DFT results

We ran PET-OMAD, harmonic, on a structure that the potential relaxed and DFT didn't on bismuthinite (Bi2S3) (remark: without LO-TO splitting) and found that its highest Γ-point phonon frequency is 286 1/cm.